Calculated properties

DFT-PBEsol predicts that cubic lead zirconium oxide has a mean distance to the nearest neighbour of 2.243 Å, a lattice constant a of 4.143 Å and a mean distance from the Zr site to its 6 nearest neighbours of 2.072 Å. As measured, it has a = 4.16 Å (cubic perovskite, paraelectric, 523 K).

PBE+D3 gives 2H-SiC (space group P63mc) (remark: doubtful: it includes the strain energy of another functional's geometry) an energy relative to the P3m1 structure of 3.01 meV/atom.

DFT-PBEsol predicts that Ru₃Co (space group Imm2) (-1.5% axial strain in the [010] direction) has a net moment of 0.17 μB/atom.

DFT-PBEsol predicts that nickel (Ni) has an elastic Debye temperature of 524.7 K. Experimentally, Ni (Fm-3m) has a Debye temperature of 456 K (bulk).